Q: What does MACE-MPA-0 (machine-learned potential) give for Ca1 O7 Sr2 Ti2 [I4mm] (+1.5% [001]/[110] shear strain) (remark: doubtful: the cells may differ in a second way, such as a distortion that only some of them made, so their differences needn't come from the stated change)?
A: The energy relative to the unstrained structure is -0.038 meV per atom and the tangential stress is 0.754 GPa.